With transition-state theory on r²SCAN+rVV10 (no better than guessing on published processes), we obtain for the initial uptake of (1-ethyl-1,4-cyclohexadiene)(ethylbenzene)ruthenium after the inhibitor aniline (100 Pa; a layer with a one-molecule gap in each cell wherever it stays) on Ru(0001) (clean) vs. a-SiO2 (4.1 OH nm⁻²) (precursor at 10 Pa) (remark: this method missed its lab check on sticking probabilities; first steps on ideal surfaces, not a film's selectivity; one patch of a glass that a learned potential made; the limits are for a further step that takes 1 s or no time; the reference surface relaxed to a lower form; the slab has a lower form; this approach missed its lab check on selectivity; uptake on Ru(0001) may be too high; uptake on SiO2 is rough) a lower bound on log10(r_uptake on Ru(0001) / r_uptake on SiO2) at 150 °C of 0.0, a lower bound on log10(r_uptake on Ru(0001) / r_uptake on SiO2) at 250 °C of 0.2, a lower bound on log10(r_uptake on Ru(0001) / r_uptake on SiO2) at 350 °C of 0.9, an upper limit of log10(R_Ru(0001)/R_SiO2) for uptake at 150 °C of 4.4, an upper limit of log10(R_Ru(0001)/R_SiO2) for uptake at 250 °C of 7.4 and an upper limit of log10(R_Ru(0001)/R_SiO2) for uptake at 350 °C of 8.5.